Simulation summary

Within r²SCAN+rVV10 with HSE06 band edges, interstitial Li in monoclinic PdSe₂O₅ (space group C2/c, #15) (remark: further charges may be stable) is found to have a transition level above valence band (+1/0) of 1.94 eV and a transition level below conduction band (+1/0) of 0.92 eV.
S on the F site in rhombohedral LiAsF₆ (space group R3̄, #148) was studied in r²SCAN with HSE06 band edges (remark: further charges may be stable), where its transition level above valence band (0/-1) equals 6.07 eV and its transition level below conduction band (0/-1) equals 2.31 eV.
Within r²SCAN+rVV10 with HSE06 band edges, Mg on the Al site in cubic Al₄SbAs₃ (space group P4̄3m, #215) (remark: further charges may be stable) is found to have a transition level above valence band (0/-1) of 0.13 eV and a transition level below conduction band (0/-1) of 1.23 eV.
Interstitial V in ZnV2O6 (space group Pbcn) was studied in r²SCAN with HSE06 band edges (remark: further charges may be stable), where its transition level above valence band (+5/+4) equals 2.02 eV, its transition level below conduction band (+5/+4) equals 1.48 eV, its transition level above valence band (+4/+2) equals 2.41 eV, its transition level below conduction band (+4/+2) equals 1.10 eV, its transition level above valence band (+2/+1) equals 2.49 eV and its transition level below conduction band (+2/+1) equals 1.02 eV.
A vacancy on the Cu sublattice in sulvanite-type Cu₃VTe₄ (space group P4̄3m, #215) was studied in r²SCAN+rVV10 with HSE06 band edges, where its transition level above valence band (0/-1) equals 0.08 eV and its transition level below conduction band (0/-1) equals 1.02 eV.
Within DD-RSH-CAM, antisite Ge on the N sublattice in orthorhombic BeGeN₂ (space group Pna2₁, #33) (Wyckoff position 4a (0.09, 0.63, 0.39)) (remark: further charges may be stable) is found to have a transition level above valence band (+3/+2) of 1.31 eV, a transition level below conduction band (+3/+2) of 4.36 eV, a transition level above valence band (+2/+1) of 1.40 eV, a transition level below conduction band (+2/+1) of 4.27 eV, a transition level above valence band (+1/0) of 2.27 eV and a transition level below conduction band (+1/0) of 3.40 eV.
Within DFT-HSE06, a vacancy on the Zr sublattice in monoclinic HfZrO₄ (space group Pc, #7) (modeled as an ordered alloy) (remark: the host may rearrange around v_Zr(-1); v_Zr can rearrange into a lower defect) is found to have a transition level above valence band (-1/-2) of 1.84 eV and a transition level below conduction band (-1/-2) of 3.74 eV.
Ni on the Sc site in rhombohedral Sc₃GaO₆ (space group R3̄, #148) was studied in DFT-HSE06, where its transition level above valence band (+3/+1) equals 0.44 eV, its transition level below conduction band (+3/+1) equals 5.82 eV, its transition level above valence band (+1/0) equals 0.89 eV, its transition level below conduction band (+1/0) equals 5.38 eV, its transition level above valence band (0/-1) equals 1.44 eV and its transition level below conduction band (0/-1) equals 4.82 eV.
Within DD-RSH-CAM, Cr on the Sb site in triclinic SrSb₂F₁₂ (space group P1̄, #2) is found to have a transition level above valence band (+1/0) of 1.33 eV, a transition level below conduction band (+1/0) of 10.22 eV, a transition level above valence band (0/-1) of 4.60 eV, a transition level below conduction band (0/-1) of 6.94 eV, a transition level above valence band (-1/-2) of 7.90 eV and a transition level below conduction band (-1/-2) of 3.65 eV.
Within r²SCAN with HSE06 band edges, a vacancy on the S sublattice in triclinic K₃Ge(OH)S₃·H₂O (space group P1̄, #2) (Wyckoff 2i, at 0.23 0.27 0.91 in direct coordinates) (remark: further charges may be stable) is found to have a transition level above valence band (+2/0) of 1.74 eV and a transition level below conduction band (+2/0) of 2.53 eV.
Within r²SCAN with HSE06 band edges, antisite Pt on the La sublattice in tetragonal BaLa₂PtO₅ (space group P4/mbm, #127) is found to have a transition level above valence band (0/-1) of 0.98 eV, a transition level below conduction band (0/-1) of 2.69 eV, a transition level above valence band (-1/-2) of 1.78 eV, a transition level below conduction band (-1/-2) of 1.89 eV, a transition level above valence band (-2/-3) of 2.07 eV and a transition level below conduction band (-2/-3) of 1.60 eV.
Cl on S's site in BaPd2S4 (space group P21/m) (site 2e at 0.8 0.25 0.51) was studied in r²SCAN with HSE06 band edges, where its transition level above valence band (+1/0) equals 0.74 eV, its transition level below conduction band (+1/0) equals 1.04 eV, its transition level above valence band (0/-1) equals 1.27 eV and its transition level below conduction band (0/-1) equals 0.51 eV.
Within r²SCAN+rVV10 with HSE06 band edges, F on the Se site in rhombohedral Mg₂P₂Se₆ (space group R3̄, #148) is found to have a transition level above valence band (+1/0) of 0.55 eV, a transition level below conduction band (+1/0) of 2.46 eV, a transition level above valence band (0/-1) of 0.90 eV and a transition level below conduction band (0/-1) of 2.11 eV.
The complex formed by antisite P on the In sublattice and S on the P site in zinc-blende InP was studied in DFT-HSE06 (remark: at or just beyond a band edge in HSE06), where its transition level above valence band (+2/+1) equals 0.00 eV and its transition level below conduction band (+2/+1) equals 1.35 eV.
Within PBE0, a vacancy of Mg next to a vacancy of Mg in MgO (space group Fm-3m) (remark: v_Mg–v_Mg(-4) may not be converged) is found to have a transition level above valence band (-3/-4) of 2.82 eV.
The complex formed by Al on the Ga site and interstitial N in wurtzite GaN (space group P6₃mc, #186) was studied in DFT-HSE06, where its transition level above valence band (+3/+2) equals 0.12 eV, its transition level below conduction band (+3/+2) equals 3.08 eV, its transition level above valence band (+2/+1) equals 0.33 eV, its transition level below conduction band (+2/+1) equals 2.87 eV, its transition level above valence band (+1/0) equals 1.92 eV and its transition level below conduction band (+1/0) equals 1.28 eV.
The complex formed by Ga on the Ge site and Si on the Ge site in rutile GeO₂ (space group P4₂/mnm, #136) was studied in DFT-HSE06, where its transition level above valence band (+1/0) equals 0.02 eV, its transition level below conduction band (+1/0) equals 3.72 eV, its transition level above valence band (0/-1) equals 0.35 eV and its transition level below conduction band (0/-1) equals 3.39 eV.
F on Se's site in Cu2CdGeSeS3 (space group Cm) was studied in r²SCAN with HSE06 band edges (remark: further charges may be stable), where its transition level above valence band (+1/-1) equals 0.96 eV and its transition level below conduction band (+1/-1) equals 0.45 eV.
Within r²SCAN+rVV10 with HSE06 band edges, Mg on the Y site in orthorhombic BaYCuTe₂Se (space group Cmcm, #63) is found to have a transition level above valence band (0/-1) of 0.03 eV and a transition level below conduction band (0/-1) of 1.24 eV.
A vacancy on the S sublattice in cubic HfOS (space group P2₁3, #198) was studied in r²SCAN with HSE06 band edges (remark: further charges may be stable), where its transition level above valence band (+2/+1) equals 2.27 eV, its transition level below conduction band (+2/+1) equals 1.74 eV, its transition level above valence band (+1/0) equals 2.68 eV and its transition level below conduction band (+1/0) equals 1.33 eV.
F on S's site in Mg3HgS4 (space group P-43m) was studied in r²SCAN with HSE06 band edges, where its transition level above valence band (+1/-1) equals 2.25 eV and its transition level below conduction band (+1/-1) equals 0.73 eV.
A vacancy on the Ti sublattice in tetragonal Tb₂Ti₂O₅S₂ (space group I4/mmm, #139) was studied in r²SCAN with HSE06 band edges (remark: 4f levels left out), where its transition level above valence band (-3/-4) equals 0.46 eV and its transition level below conduction band (-3/-4) equals 1.44 eV.
The complex formed by B on the Si site and interstitial O in 4H-SiC was studied in DFT-HSE06 (remark: B_Si–O_i(+1) can rearrange into a lower defect; B_Si–O_i can rearrange into a lower defect), where its transition level above valence band (+1/0) equals 0.78 eV and its transition level below conduction band (+1/0) equals 2.36 eV.
Within DFT-HSE06, Ca vacancy in CaTiSiO5 (space group C2/c) is found to have a transition level above valence band (+1/-2) of 1.35 eV and a transition level below conduction band (+1/-2) of 3.34 eV.